First-principles data

Crystal & Space group & Method & mh* (harmonic average over directions) [mₑ] \\
\hline
monoclinic Tl3Na2Br5 & No. 12 & rev-vdW-DF2 & 1.006 \\